Calculated properties

We ran DFT (r2SCAN) on orthorhombic MgZn4O5 [Cmc21] and found that its K0 is 144 GPa.

When monoclinic MnFeNi2B4 [Pm] is calculated with DFT (r2SCAN), the K0 is 233 GPa.

When cubic yttrium scandium aluminum garnet [Ia-3d] is calculated with DFT (r2SCAN), the K0 is 171 GPa.

When tetragonal Ba4AgHgSiSb [P4/mmm] is calculated with r2SCAN+rVV10, the K0 is 33 GPa.